Calculated properties

Ru in P6₃/mmc, ordered alloy with In on 1 of 16 Ru sites, cell formula Ru₁₅In, SG P6̄m2, charge 0 by PBEsol → mean lattice parameter ⟨a⟩ (host-cell basis) 2.712 angstrom, mean cell parameter c, normalised to the host cell 4.299 angstrom